Compound; Case; Functional; Remark; Result
α-Al2O3; defect pair of a C substitutional on Al and a N substitutional on O (CAl–NO), charge -1, spin 1/2, about C1 symmetry, nucleus: O with 1 C at 1.44 Å and 3 Al at 1.94 to 2.13 Å, 1.44 Å from the atom with the most spin; r2SCAN on HSE06 geometries; "this charge is never the stable one; in a test radical the isotropic part was over 25% off the all-electron value"; "a_iso(¹⁷O) -26.3 MHz; axial component of the ¹⁷O hyperfine tensor, (A∥ − A_iso)/2 -10.8 MHz"
a Si dangling bond (backed by three N) with added S near the interface of SiO2 on Si3N4; 2.0 Å into the amorphous Si3N4 from interface 1; HISS; "one site in one model; shallow levels aren't counted; a lower structure may be missing; the passivant also bonds to other atoms"; "energetically favored charge state with the Fermi level at the top of the valence band of amorphous Si3N4 1 e; q(EF = E_CBM), a-Si3N4 -1 e"
wurtzite Al0.67Sc0.33N with Ga on 16.7% of the cation sites; (0001) film at -2% biaxial strain, one quasi-random Al24Sc16Ga8N48 cell, uniform polarization reversal through the layered hexagonal structure; DFT-r2SCAN; "the same calculation in r2SCAN+rVV10 missed its lab check; real films switch at far lower fields"; "intrinsic coercive field for forward switching, from the steepest slope of the energy path 32.5 MV/cm; homogeneous-switching coercive field from the path's steepest slope, backward 32.7 MV/cm"
SiH3OH adsorbed on Si-terminated Mo5Si3(110); -; detailed balance with unit sticking on rev-vdW-DF2; this method missed its lab check on binding energies; "log10 of the desorption rate constant in s⁻¹ at 200 °C 2.9; log10 of the desorption rate constant in s⁻¹ at 300 °C 5.3; log10 of the desorption rate constant in s⁻¹ at 400 °C 7.0"